DFT results

Crystal & Symmetry & Case & Theory & Remark & Highest Γ-point phonon frequency [cm⁻¹] \\
\hline
orthorhombic Ca$_{2}$MgSe$_{3}$ & #71 & - & DFT (PBEsol) & without LO-TO splitting & 226 \\
monoclinic La$_{2}$ZnIn$_{3}$ & #8 & - & DFT (PBEsol) & without LO-TO splitting & 170 \\
orthorhombic InAlPAs & #25 & - & PET-OMAD-S (machine-learned potential) & without LO-TO splitting & 406 \\
B2 KH & - & ε$_{biax}$ = +2.4% in the (001) plane & DFT (PBEsol) & without LO-TO splitting & 382 \\
triclinic ZnCuSn$_{2}$P$_{3}$Sb & #1 & - & PET-OMAD-S (machine-learned potential) & without LO-TO splitting & 339 \\
hexagonal YPd$_{2}$Al & #194 & shear strain of +2.25% between the [11-20] and [1-100] directions & HSE06 hybrid DFT & without LO-TO splitting & 289 \\
triclinic W$_{2}$SSe$_{3}$ & #2 & - & r2SCAN+rVV10 & without LO-TO splitting & 419 \\
hexagonal ScAl$_{2}$B$_{6}$ & #191 & - & PET-OMat-S (machine-learned potential) & without LO-TO splitting & 925 \\
VPt & P4/mmm & -1% uniaxial strain along [001] & MEAM (force field) & without LO-TO splitting & 484 \\
Heusler ZrPd2Al & Fm-3m & +2% biaxial strain in the (001) plane & MACE-MPA-0 (machine-learned potential) & without LO-TO splitting & 235 \\
tetragonal BaAl$_{2}$Sn$_{2}$ & #139 & - & DFT (PBEsol) & without LO-TO splitting & 245 \\
Mg2HgI4 & R-3m & - & vdW-DF2 & without LO-TO splitting & 261 \\
tetragonal RbScO$_{2}$ & #129 & P = 3 GPa & DFT (PBEsol) & without LO-TO splitting & 782 \\
tetragonal Y$_{2}$ScInN$_{4}$ & #123 & ε$_{biax}$ = +1.5% in the (001) plane & vdW-DF3-opt1 & without LO-TO splitting & 503 \\
Ga2AsSb & P3m1 & at 2 GPa & PET-OMAD-S (machine-learned potential) & without LO-TO splitting & 256 \\
rhombohedral Sn$_{4}$S$_{2}$SeTe & #160 & - & MACE-MPA-0 (machine-learned potential) & without LO-TO splitting & 211 \\
tetragonal Fe$_{5}$Ni & #123 & uniaxial ε_[001] = +3%, ε$_{⊥}$ = 0 & PET-OMat-S (machine-learned potential) & not the ground state; without LO-TO splitting & 278 \\
hexagonal Be$_{5}$Ti & #191 & - & optPBE-vdW & without LO-TO splitting & 745 \\
CuSbTe2 & Pnma & - & r2SCAN meta-GGA & without LO-TO splitting & 176 \\
tetragonal CaRuNiGa$_{2}$ & #119 & - & HSEsol & without LO-TO splitting & 305 \\
monoclinic Mg$_{2}$CdZnO$_{4}$ & #8 & ε$_{biax}$ = -0.5% in the (001) plane & DFT (PBEsol) & without LO-TO splitting & 562 \\
AuAg2 & C2/m & -1.5% biaxial strain in the (001) plane & r2SCAN meta-GGA & without LO-TO splitting & 164 \\
Sc3Co2Ga & P4/mmm & - & r2SCAN meta-GGA & without LO-TO splitting & 278 \\
tetragonal CsKRb$_{2}$Li$_{4}$Te$_{4}$ & #107 & ε$_{biax}$ = -1.5% in the (001) plane & r2SCAN meta-GGA & without LO-TO splitting & 325 \\